{"compound": "MgCd₃S₃Se", "space_group": "Cm", "system": "(0 1 0) surface plane, 4.1 Å thick film", "method": "r2SCAN+rVV10", "remark": "doubtful: it includes the strain energy of another functional's geometry", "surface energy γ [J m⁻²]": 0.50}
{"compound": "ZrSn₂S₄Se₂", "space_group": "C2/m", "method": "r2SCAN+rVV10", "ΔHf [eV per atom]": -0.93}
{"compound": "SnSi3C2Ge2", "space_group": "Fmm2", "system": "(110) surface, 9.8 Å film", "method": "hybrid DFT (HSE06)", "ionisation energy [eV]": 4.84}
{"compound": "W₃TeO₁₂", "space_group": "R-3", "method": "DFT-PBEsol", "remark": "doubtful: two programs disagree under PBEsol", "calculated electronic band gap [eV]": 1.91}
{"compound": "Na₃InCl₆", "space_group": "P-31c", "system": "neutral vacant Na site (Va_{Na}) (site 2 of 2), relative to the pure elements, supercell of 40 atoms", "method": "r2SCAN+D3(BJ)", "ΔEf [eV]": 5.59}
{"compound": "Ba2Nb5O9", "space_group": "P4/mmm", "system": "F substituting for O (site 4 of 4), 1 in 18", "method": "DFT (r2SCAN)", "substitutional energy [eV]": 1.10}
{"compound": "Pt₂GeBi", "space_group": "Pbcm", "system": "(0 1 0) surface plane, 10.9 Å thick film", "method": "v2-sregTM", "calculated electronic band gap [eV]": 0.00}
{"compound": "CsCo₃O₆", "space_group": "C2/m", "system": "neutral vacant O site (Va_{O}) (site 1 of 2), relative to the pure elements, supercell of 30 atoms", "method": "DFT-PBEsol", "ΔEf [eV]": 2.60}
{"compound": "BSb", "space_group": "P4₂/mnm", "method": "hybrid DFT (HSE06)", "hole effective mass (harmonic mean over directions) [mₑ]": 0.271}
{"compound": "BaAl₂Te₄", "space_group": "P4/nbm", "system": "(1 0 0) surface plane, 8.4 Å thick film", "method": "hybrid DFT (HSE06)", "calculated electronic band gap [eV]": 2.94}
{"compound": "Sc₄RhPdGa₂", "space_group": "R-3m", "system": "W-for-Sc substitution (W_{Sc}) (next to 4 Ga, 3 Pd and 1 Rh), 1 of 16 replaced", "method": "DFT (LDA)", "N(E) within ~0.4 eV of EF [states/eV per atom]": 0.656}
{"compound": "BaAlGe", "space_group": "P-6m2", "system": "neutral Ge-on-Al antisite defect (Ge_{Al}), relative to the pure elements, supercell of 24 atoms", "method": "DFT (LDA)", "remark": "doubtful: it includes the strain energy of another functional's geometry", "ΔEf [eV]": 0.01}